Calculated properties

With r2SCAN+rVV10, we obtain for a freestanding ZrO2 membrane with (111) faces and 3 cation layers, derived from the polar oIII polymorph (Pca2_1) (c-axis polarization, per 46 Å² cell: 1 extra OH⁻ on the positive side, 1 extra H⁺ on the negative side) (remark: not checked against measurements) a diagonal component of the surface stress tensor along the 7.17 Å cell edge (tension positive) of 4.99 N/m, an in-plane surface stress normal to the 7.17 Å lattice vector (positive = tensile) of 2.75 N/m and an absolute shear surface stress along the 7.17 Å lattice vector of 0.15 N/m.